Calculated properties

compound & space group & case & method & remark & strain-induced change in total energy [meV/atom] & avg. in-plane stress (+ = tension) [GPa] \\
\hline
calcium manganese arsenide (CaMn$_2$As$_2$) & No. 164 & +1% biaxial strain in the (0001) plane & SevenNet-l3i5 (machine-learned potential) & not the ground state & 1.263 & 1.015 \\